Computed values

Crystal, Symmetry, observed, Method, Result
Ni4RhTaO8 (nickel rhodium tantalum oxide), Immm, -, r2SCAN+U, density 7.08 g/cm³; energy above competing phases 132 meV/atom
AuGeNbO5, Cm, -, DFT-r2SCAN, density 6.72 g/cm³; energy above competing phases 170 meV/atom; cohesive energy 5.28 eV/atom
PoTeSe, P3m1, -, rev-vdW-DF2, density 7.30 g/cm³; energy above competing phases -24 meV/atom
Ni3TiO5 (nickel titanium oxide), P21/c, -, r2SCAN+U, density 5.56 g/cm³; energy above competing phases 29 meV/atom
Ca4SiO2, P4/nmm, -, DFT-r2SCAN, density 2.58 g/cm³; energy above competing phases 78 meV/atom; cohesive energy 4.68 eV/atom
BaNb2Co2As4 (barium niobium cobalt arsenide), Imma, -, r2SCAN+rVV10, density 6.67 g/cm³; energy above competing phases 102 meV/atom; cohesive energy 4.84 eV/atom; states at Fermi level 0.51 per eV per atom
AlH3, R-3c, "density 1.477 g/cm³ (α), cohesive energy 2.67 eV per atom", DFT-r2SCAN, density 1.49 g/cm³; cohesive energy 2.72 eV/atom
MnGaAlTe4, P-1, -, r2SCAN+rVV10, density 4.91 g/cm³; energy above competing phases 72 meV/atom; cohesive energy 3.32 eV/atom
Mn2IrO6, P-421m, -, r2SCAN+U, density 7.54 g/cm³; energy above competing phases 10 meV/atom; states at Fermi level 0.03 per eV per atom
Al2Mo4O9, P-3, -, r2SCAN+U, density 6.00 g/cm³; energy above competing phases 28 meV/atom
CaPtO3, Cmcm, -, r2SCAN+rVV10, density 8.32 g/cm³; energy above competing phases -36 meV/atom; cohesive energy 5.23 eV/atom
Fe-Pd compound Fe5Pd, P-3m1, -, DFT-r2SCAN, density 8.53 g/cm³; energy above competing phases 35 meV/atom; cohesive energy 4.58 eV/atom; states at Fermi level 0.40 per eV per atom
Cr4Ti5Si3O20, P1, -, r2SCAN+U, density 4.13 g/cm³; energy above competing phases 29 meV/atom
Mn-Ni-Al compound MnNi3Al4, R-3m, -, DFT-r2SCAN, density 4.96 g/cm³; energy above competing phases 158 meV/atom; cohesive energy 4.37 eV/atom; states at Fermi level 0.35 per eV per atom
Lu5ZrMnCo9Si2, P3m1, -, DFT-r2SCAN, density 10.13 g/cm³; energy above competing phases 53 meV/atom; cohesive energy 4.92 eV/atom; states at Fermi level 0.44 per eV per atom
Cu5InTe4, Cm, -, r2SCAN+rVV10, density 6.70 g/cm³; energy above competing phases 41 meV/atom; cohesive energy 3.46 eV/atom; states at Fermi level 0.10 per eV per atom
Ag3ScO3 (silver scandium oxide), P-1, -, DFT-r2SCAN, density 6.72 g/cm³; energy above competing phases 20 meV/atom; cohesive energy 4.49 eV/atom; states at Fermi level 0.01 per eV per atom
FeHf2ZrN5, C2/m, -, DFT-r2SCAN, density 8.69 g/cm³; energy above competing phases 40 meV/atom; cohesive energy 6.66 eV/atom; states at Fermi level 0.04 per eV per atom
Ga6B (gallium boride), Pm-3m, -, DFT-r2SCAN, density 5.73 g/cm³; energy above competing phases 213 meV/atom; cohesive energy 3.11 eV/atom; states at Fermi level 0.31 per eV per atom
WN2O7, P-1, -, r2SCAN+rVV10, density 4.15 g/cm³; energy above competing phases 31 meV/atom; cohesive energy 4.84 eV/atom
PdVF5 (palladium vanadium fluoride), P42/mnm, -, r2SCAN+U, density 4.49 g/cm³; energy above competing phases 65 meV/atom
GaSiAsO5, P21/c, -, r2SCAN+rVV10, density 3.82 g/cm³; energy above competing phases 86 meV/atom; cohesive energy 5.28 eV/atom
NiZrWN4 (nickel zirconium tungsten nitride), P4122, -, DFT-r2SCAN, density 7.94 g/cm³; cohesive energy 6.08 eV/atom
V4SbTe3, P63/mmc, -, r2SCAN+rVV10, density 6.70 g/cm³; energy above competing phases 33 meV/atom; cohesive energy 4.27 eV/atom; states at Fermi level 0.39 per eV per atom